Computed values

We ran HSE03 on MnAu5 (Cmmm) and found that its calculated VBM–CBM gap is 0.00 eV.
We ran r2SCAN on CsCuC$_2$ (#131) and found that its V/N is 28.0 A^3/atom.
When CoGe$_2$ (#64) (+0.75% biaxial strain in the (001) plane) is calculated with PET-OMat-S (machine-learned potential), the energy difference ΔE with respect to the unstrained lattice is 1.112 meV/atom and the average in-plane stress (σ$_{xx}$ + σ$_{yy}$)/2 (tensile > 0) is 1.597 GPa.
When LaYO$_3$ (#11) is calculated with B3LYP, the calculated VBM–CBM gap is 4.67 eV.